{"compound": "FeW₂", "space_group": "I4/mcm, tetragonal", "method": "r²SCAN", "plasma frequency [eV]": 2.99, "rms Fermi velocity [×10⁵ m/s]": 2.76, "resistivity times mean free path [×10⁻¹⁶ Ω m²]": 15.7, "lowest plasma frequency [eV]": 2.95, "highest plasma frequency [eV]": 3.06, "resistivity times mean free path along best axis [×10⁻¹⁶ Ω m²]": 15.6}